DFT results

| crystal | symmetry | case | functional | result |
|---|---|---|---|---|
| Tl2Hg3S4 | C2/c | - | r2SCANh | a-axis length 11.793 Å; unit-cell parameter b 6.721 Å; unit cell dimension c 13.352 Å; lattice angle β 113.89 deg |
| rhombohedral CsGeCl3 | R3m | on the r2SCAN+rVV10 structure | HLE17 | computed E_g (direct) 2.68 eV |